Computed values

When a ZrTa₂C(1 0 0) slab (No. 65) (film thickness 4.8 Å) is calculated with MGGAC, the electron work function is 4.49 eV.
We ran r2SCAN on a (001) thin film of Ca₂ScO₃ (approx. thickness: 10 Å, orientation: {110} (parent cubic basis)) and found that its electron work function is 3.41 eV.
When a Ta₂Co₃Cu₃(0 1 0) slab (No. 8) (film thickness 9.0 Å) is calculated with HSE06, the electron work function is 4.38 eV.
When a BaPdAs(112̄0) slab (No. 187) (film thickness 4.3 Å) is calculated with HSE06, the electron work function is 3.69 eV.
We ran HSE06 on an InGeTe₃(1 0 0) slab (No. 11) (film thickness 11.1 Å) and found that its electron work function is 4.73 eV.
When a MnGaSn(0 0 1) slab (No. 139) (film thickness 12.2 Å) is calculated with r2SCAN (remark: doubtful), the electron work function is 4.72 eV.
When an YAu₂(0 0 1) slab (No. 139) (film thickness 13.4 Å) is calculated with PBEsol, the electron work function is 4.77 eV.
When the (110) surface of MgPd5Ag4 (P4/mmm) (8.9 Å film) is calculated with r2SCAN, the electron work function is 4.59 eV.
We ran PBEsol on a BaSrGe₃(1 0 0) slab (No. 63) (film thickness 9.7 Å) and found that its electron work function is 3.19 eV.
When a Ti₂NAs(112̄0) slab (No. 160) (film thickness 9.4 Å) is calculated with SCAN+rVV10, the electron work function is 4.28 eV.
We ran PBEsol on a (110) thin film of NbVMn₂ (roughly 10 angstroms thick) and found that its electron work function is 4.63 eV.
When a Bi₃Se₃O(0001) slab (No. 176) (film thickness 12.1 Å) is calculated with HSE06, the electron work function is 3.85 eV.
We ran r2SCAN on a Ni₈N(1 1 1) slab (No. 225) (film thickness 16.4 Å) and found that its electron work function is 5.13 eV.
When the (110) surface of La6CN2 (P-1) (9.2 Å film) is calculated with r2SCAN, the electron work function is 2.60 eV.
When a Ti₃Co₂Al(1 1 0) slab (No. 123) (film thickness 8.0 Å) is calculated with PBEsol, the electron work function is 4.24 eV.
When a Mg₃Pd₂In(1 1 0) slab (No. 123) (film thickness 6.6 Å) is calculated with r2SCAN, the electron work function is 3.99 eV.
When a Ni₃Cu(1 0 0) slab (No. 44) (film thickness 6.1 Å) is calculated with PBEsol, the electron work function is 4.69 eV.
We ran PBEsol on a Ti₃MoAl₂(101̄0) slab (No. 164) (film thickness 15.4 Å) and found that its electron work function is 3.99 eV.
When a CrRh₈(1 0 0) slab (No. 139) (film thickness 8.0 Å) is calculated with vdW-DF-C09, the electron work function is 4.38 eV.
When a Sc₂Se(1 0 0) slab (No. 62) (film thickness 3.6 Å) is calculated with r2SCAN+D3(BJ)-ATM, the electron work function is 3.46 eV.
We ran r2SCAN on a WAlO₄(0 1 0) slab (No. 65) (film thickness 6.6 Å) and found that its electron work function is 5.29 eV.
When a Pd₂AsSe(0 0 1) slab (No. 14) (film thickness 8.5 Å) is calculated with HSE06, the electron work function is 5.10 eV.
We ran HSE06 on the (010) surface of Ca3Al2Ge4 (C2/m) (6.1 Å film) and found that its electron work function is 3.80 eV.
We ran HSE06 on an Al dopant on a Sn site in a sheet of WSnS₄ (sublattice concentration 1/6) (remark: doubtful: the cells may differ in a second way, such as a distortion that only some of them made, so their differences needn't come from the stated change) and found that its electron work function is 6.13 eV.